DFT results

Au1 Br2 Cu1 I4 Rb2 (Fmmm, orthorhombic) by TPSS (remark: doubtful: it includes the strain energy of another functional's geometry) → energy of mixing from Rb2CuAuI6 and Rb2CuAuBr6 in the I4/mmm structure 14.18 meV/atom